Within r2SCAN, In7Sn (Fm-3m) is found to have an interband ε2 at 3 eV of 5.0 and an interband ε2 at 5 eV of 0.98.
Hf4ZnGa3 (Pmm2, orthorhombic) was studied in r2SCAN, where its interband ε2 at 3 eV equals 10 and its interband ε2 at 5 eV equals 9.5.
Within r2SCAN, HfZrFeCo (F-43m, cubic) is found to have an interband ε2 at 3 eV of 17 and an interband ε2 at 5 eV of 13.
Within r2SCAN, SrNi2Ga2 (Fddd) is found to have an interband ε2 at 0.5 eV of 98, an interband ε2 at 0.75 eV of 41, an interband ε2 at 1 eV of 30, an interband ε2 at 1.25 eV of 26, an interband ε2 at 1.5 eV of 18 and an interband ε2 at 2 eV of 10.